Task: estimate the PBEsol on rescaled r²SCAN geometries result for P bound to the Si vacancy in CoSi2 (Fm-3m) (P coordinated by 4 Co and 6 Si, vacancy formation energy included, P from PH3 releasing H2, removed Si referenced to elemental Si) (remark: not checked against measurements).
Answer: dissolution energy neglecting zero-point vibrations -0.04 eV and heat of solution with the ZPE correction calculated in r2SCAN -0.21 eV

Task: estimate the PBEsol on r²SCAN geometries result for a single Rh atom inserted into an amorphous SiCN:H network with 21 at.% H (charge +1, Fermi level at the gap centre, ⟨lowest-energy site⟩ averaged over the simulation cells) (remark: not checked against measurements; the glass is a bond-switching model; the guest binds to a flaw of the glass in some cells; the glass settled further in some cells).
Answer: solution energy with respect to elemental bulk Rh 0.62 eV and solution energy (atomic Rh reference) -6.06 eV

Task: estimate the RPBE on r²SCAN geometries result for Mn_Mo in MoC (P-6m2) (remark: not checked against measurements).
Answer: Mn impurity formation energy, referenced to bulk Mn and bulk Mo 0.98 eV

Q: What does PBEsol on r²SCAN geometries give for Re_Ni in NiAl (Pm-3m) (chemical-potential range limited by precipitation of the pure elements or by vacancies forming spontaneously, without other compounds as competing phases) (remark: not checked against measurements)?
A: The heat of solution of bulk rhenium at the Ni-rich limit is 1.51 eV and the heat of solution of bulk rhenium at the Al-rich limit is 0.39 eV.

Q: What does r²SCAN give for Pd_Ta in TaN (P-6m2) (remark: not checked against measurements)?
A: The Pd impurity formation energy, referenced to bulk Pd and bulk Ta is 4.18 eV.

Task: estimate the PBEsol on r²SCAN geometries result for Mn_N in Nb2N (P-31m) (most stable of the symmetry-inequivalent sites) (remark: not checked against measurements).
Answer: Mn impurity formation energy, referenced to bulk Mn and N2 6.59 eV

Task: estimate the optB86b-vdW on r²SCAN geometries result for Ni_C in Ta2AlC (P6_3/mmc) (remark: not checked against measurements).
Answer: Ni impurity formation energy, referenced to bulk Ni and diamond 4.34 eV

Q: What does RPBE on rescaled r²SCAN geometries give for Br bound to the N vacancy in TiAlN2 (I4_1/amd) (Br next to 3 Al, 3 Ti and 10 N, vacancy formation included, Br from Br2 gas, removed N referenced to the pure element) (remark: not checked against measurements)?
A: The dissolution energy neglecting zero-point vibrations is 7.14 eV and the heat of solution with the ZPE correction calculated in r2SCAN is 7.18 eV.

Q: What does PBEsol on r²SCAN geometries give for an extra Hf atom in amorphous TaB2 (relaxed from the largest voids, mean over sites) (remark: not checked against measurements; a learned potential made the glass; the glass settled further at some sites)?
A: The solution energy with respect to elemental bulk Hf is -0.66 eV.

Task: estimate the RPBE on r²SCAN geometries result for Ca on Ni's site in Ni3Si (Pm-3m) (rich limits set by the pure elements or spontaneous vacancies, ignoring other compounds) (remark: not checked against measurements).
Answer: heat of solution of bulk calcium at the Ni-rich limit 2.87 eV and heat of solution of bulk calcium at the Si-rich limit 2.30 eV

Q: What does PBEsol on r²SCAN geometries give for Ti_i in ZrB2 (P6/mmm) (remark: not checked against measurements; may not be converged with the cell's size)?
A: The Ti defect formation energy (reference: elemental bulk Ti) is 11.02 eV.

Q: What does PBEsol on r²SCAN geometries give for interstitially incorporated Ti in amorphous HfAl2O5 (charge state 0, averaged over the lowest-energy site in each cell) (remark: not checked against measurements; a learned potential made the glass; the glass settled further in some cells)?
A: The solution energy with respect to elemental bulk Ti is 1.20 eV and the solution energy (atomic Ti reference) is -4.62 eV.